Sr2CaP4(010) slab [Fdd2], 8.6-Å-thick slab; HSE; ionization potential 3.51 eV
Sn2SSe3 [R-3m], 2D slab, 2-layer slab; HSE06+D3; ionization potential 6.67 eV
BaScAuTe3 [Cmcm], (110) surface, 12.5 Å film; HSE (remark: doubtful: the cells may differ in a second way, such as a distortion that only some of them made, so their differences needn't come from the stated change); ionization potential 5.17 eV
SrHN(110) slab [I4mm], 13.2-Å-thick slab; r²SCAN+SOC; ionization potential 2.33 eV
Na2Li2HfO4 [C2/m], (001) surface, 18.4 Å film; GGA-PBEsol; ionization potential 4.17 eV
In2Al2AsSb3(010) slab [P1], 6.6-Å-thick slab; optPBE-vdW; ionization potential 4.98 eV
Na2HgSnSe4 [I-4], (100) surface, 13.5 Å film; r²SCAN; ionization potential 5.83 eV
KAt(001) slab [Fm-3m], 14.4-Å-thick slab; GGA-PBEsol; ionization potential 5.48 eV
ZrTeS4, sheet; GGA-PBEsol; ionization potential 6.03 eV
Sn5S6Se4, 2D slab; HSE; ionization potential 6.78 eV
Cd2Zn3S4Se(100) slab [Imm2], 7.9-Å-thick slab; HISS; ionization potential 6.85 eV
MgPSe3, tellurium substitutional on selenium in a sheet, on 1 of 24 sublattice sites; r²SCAN; ionization potential 6.16 eV
KIrS2(11-20) slab [R3m], 16.6-Å-thick slab; HSE; ionization potential 3.86 eV
MgCd2HgTe4 [P3m1], (11-20) surface, 6.9 Å film; HSE; ionization potential 5.91 eV
SrLaCuTe3(010) slab [P21/m], 4.4-Å-thick slab; HSE; ionization potential 5.64 eV
NaMg2AlS4(100) slab [I-42m], 15.0-Å-thick slab; HISS; ionization potential 7.08 eV
ZrTaN3 [Pnma], (100) surface, 11.4 Å film; r²SCAN+D3(BJ)-ATM; ionization potential 5.69 eV
KRhSe2(11-20) slab [P-3m1], 9.6-Å-thick slab; GGA-PBEsol; ionization potential 3.63 eV
Rb2PdSSe(100) slab [Imm2], 7.4-Å-thick slab; GGA-PBEsol; ionization potential 2.84 eV
MnBiSe2Br(001) slab [Pnma], 12.7-Å-thick slab; HSEsol (remark: not the ground state); ionization potential 5.12 eV
Ca2AuO2Br [R-3m], (11-20) surface, 5.7 Å film; r²SCAN; ionization potential 4.22 eV
MgCdZn2Se4(010) slab [Cm], 6.2-Å-thick slab; r²SCAN+D3(BJ)-ATM; ionization potential 6.00 eV
K3H2F(100) slab [Immm], 9.7-Å-thick slab; r²SCAN; ionization potential 3.68 eV
SrMgH4(010) slab [Cmc21], 19.9-Å-thick slab; HSE; ionization potential 5.45 eV